DFT results

Within HSE06 hybrid DFT, the (010) surface plane of InAuPt2La3Mg2 in Amm2, no. 38 (thickness t = 19.7 Å) is found to have a calculated energy gap of 0.00 eV.
Cu2Ca4SO5 in C2/m, no. 12 was studied in MACE-MPA-0 (machine-learned potential), where its formation energy per atom equals -2.10 eV per atom.
The (100) surface of Ba2HgAsBi in Cmc21 (9.6 Å film) was studied in HISS, where its ionisation energy equals 3.61 eV.
A slab model of the (101) surface of LaOBr (around 14 angstroms thick, outermost lanthanum swapped out for yttrium) was studied in DFT (PBEsol), where its calculated minimum vertical band gap equals 3.560 eV.
The (100) surface of NbRuAu in Cmcm (4.6 Å film) was studied in DFT (PBEsol), where its γ_surf equals 2.32 J/m².
The (010) surface plane of palladium boride Pd2B in Pnnm, no. 58 (thickness t = 7.6 Å) was studied in SG4, where its calculated energy gap equals 0.00 eV.
Beryllium at the germanium position in hafnium germanide Hf2Ge in I4/mcm, no. 140 (1 of 8 replaced) was studied in HSE06 hybrid DFT, where its electronic density of states near the Fermi level (within about 0.4 eV) equals 0.423 states/eV per atom.
The (100) surface plane of HfSi2C3 in Imm2, no. 44 (thickness t = 9.6 Å) was studied in DFT-LDA (remark: doubtful: it includes the strain energy of another functional's geometry), where its γ_surf equals 2.17 J/m².
Within r2SCAN meta-GGA, titanium at the copper position in triclinic WCuO4 in P-1, no. 2 (1 of 4 replaced) (remark: not the ground state) is found to have an electronic density of states near the Fermi level (within about 0.4 eV) of 0.204 states/eV per atom, a near-E_F spin polarization of -89.18 %, a net spin magnetization integrated over the cell of 1 μB and a largest single-site spin moment (m_max) of 0.355 μB.
The (100) surface of BaCaGe in Pnma (12.7 Å film) was studied in r2SCAN meta-GGA, where its average nearest-neighbour interatomic distance equals 3.107 Å, its slab thickness between the outermost nuclei equals 11.75 Å and its minimum interatomic distance equals 2.874 Å.
Within DFT (PBEsol), intermetallic Ba2MgBi2 in Cmc21, no. 36 is found to have a hole effective mass (harmonic mean over directions) of 0.188 m0, a G_VRH of 15.70 GPa, a Hill-averaged Young's modulus of 39.83 GPa, a Poisson's ratio (Voigt–Reuss–Hill average) of 0.268 and a longitudinal sound velocity v_l (polycrystalline) of 2.848 km s⁻¹.
Na2PdH6 in Fm-3m was studied in r2SCAN+rVV10, where its calculated minimum vertical band gap equals 3.963 eV.